compound	space group	case	functional	avg. distance from Ni to its 10 NNs [Å]	avg. distance from Pd to its 10 NNs [Å]
PdNiCo2GeSi3	Pm	2 + 2 superlattice	PBEsol	2.541	2.607
PdNiPt2Ge4	Pm	1 + 1 superlattice	PBE	2.683	2.771